formula & symmetry & functional & formation energy [eV per atom] & experiment \\
\hline
ScAg3Hg2 & C2/m & DFT (r2SCAN) & -0.15 & - \\
Nb18N19 & Pmm2 & DFT (r2SCAN) & -1.30 & - \\
TiAlSi & Fdd2 & DFT (r2SCAN) & -0.36 & - \\
Al13AsP10Se3 & P3 & r2SCAN+rVV10 & -0.75 & - \\
TaIr4Ge & Cmmm & DFT (r2SCAN) & -0.48 & - \\
CsK5B12O20Br2 & Pm & PBE0 & -2.45 & - \\
PbSb & Cmcm & r2SCAN+rVV10 & 0.07 & - \\
Ti16Cu11P16S8 & P-3m1 & DFT (r2SCAN) & -0.96 & - \\
Zn2Pt3O8 & P4332 & DFT (r2SCAN) & -0.87 & - \\
NiTiO3 & C2/m & DFT (r2SCAN) & -2.38 & NiTiO3 (R-3): formation enthalpy -1202.4 kJ/mol, or -2.4924 eV/atom (298 K) \\
TlCu16Al15Te16S16 & P1 & B3LYP & -0.78 & - \\
Hg10GeTcTe4S8 & P1 & r2SCAN+rVV10 & -0.09 & - \\
Ba2Zr2Al7Bi & P-3m1 & DFT (PBEsol) & -0.41 & - \\
BaCaCdGa2GeO8 & Pc & DFT (r2SCAN) & -2.28 & - \\
Bi4Sb2Te3 & P-3m1 & r2SCAN+D4 & -0.15 & - \\
Li3AlO2 & P-3m1 & DFT (r2SCAN) & -1.91 & - \\
KFeP2O7 & P21/c & r2SCAN+U & -2.41 & - \\
MnHf3Se7 & Pnma & r2SCAN+rVV10 & -1.42 & - \\
Er3Zn4Si4 & P-6m2 & DFT (r2SCAN) & -0.52 & - \\
CaYSi2Te6 & P21 & r2SCAN+rVV10 & -0.78 & - \\
MgHfSe3 & R-3 & DFT (r2SCAN) & -1.46 & - \\
CdAlO2 & R-3m & r2SCAN+U & -2.25 & - \\
InAlN2 & Pna21 & r2SCAN+rVV10 & -0.90 & - \\
In3Se2S & Pnnm & r2SCAN+rVV10 & -0.66 & - \\